According to GGA-PBEsol, ordered Ga$_{0.4}$Al$_{0.6}$As$_{0.4}$Sb$_{0.6}$(11$\bar{2}$0) (R3m) (4.2 Å thick) has a γ$_{surf}$ of 0.50 J/m2.
According to r²SCAN, SnF$_3$(001) (Fm$\bar{3}$m) (8.7 Å thick) has a γ$_{surf}$ of 0.04 J/m2.
At the MACE-MPA-0 (machine-learned potential) level, the (100) surface of Ag4Cu (Cmcm) (5.9 Å film) shows a γ$_{surf}$ of 0.85 J/m2.
At the PET-OMat-S (machine-learned potential) level, the (11-20) surface of AuGa (P63/mmc) (7.7 Å film) shows a γ$_{surf}$ of 0.63 J/m2.
At the GGA-PBEsol level, SrHOBr(11$\bar{2}$0) (P6$_3$mc) (4.1 Å thick) shows a γ$_{surf}$ of 0.41 J/m2.
According to optB88-vdW, Hf$_3$RuCu$_2$(110) (P4/mmm) (9.1 Å thick) (remark: doubtful: it includes the strain energy of another functional's geometry) has a γ$_{surf}$ of 1.98 J/m2.
At the PET-OMat-S (machine-learned potential) level, the (001) surface of VTaO4 (P21/c) (5.0 Å film) shows a γ$_{surf}$ of 1.20 J/m2.
According to PET-OMAD-S (machine-learned potential), the (110) surface of Ga2GeSe (I-42d) (4.0 Å film) has a γ$_{surf}$ of 0.53 J/m2.
At the PBEsol+U level, CmCl$_3$(0001) (P6$_3$/m) (6.2 Å thick) shows a γ$_{surf}$ of 0.45 J/m2.
According to SevenNet-l3i5 (machine-learned potential), Au$_2$Al(010) (Cmc2$_1$) (8.8 Å thick) has a γ$_{surf}$ of 0.81 J/m2.
At the r²SCAN level, the (010) surface of TaNbAsP (Cm) (5.1 Å film) shows a γ$_{surf}$ of 2.60 J/m2.
At the SevenNet-l3i5 (machine-learned potential) level, the (110) surface of ZnO2 (Pa-3) (6.9 Å film) shows a γ$_{surf}$ of 1.03 J/m2.
According to HSE, CsAuClF$_2$(100) (C2/m) (9.4 Å thick) has a γ$_{surf}$ of 0.16 J/m2.
According to HSE, RuPS(100) (P2$_1$/c) (10.7 Å thick) has a γ$_{surf}$ of 1.39 J/m2.
According to GGA-PBEsol, B2 TiRu(110) (8.6 Å thick) has a γ$_{surf}$ of 2.82 J/m2.
At the r²SCAN+SOC level, ordered Hg$_{0.5}$Zn$_{0.5}$S(010) (Cm) (5.9 Å thick) (remark: doubtful: it includes the strain energy of another functional's geometry) shows a γ$_{surf}$ of 0.40 J/m2.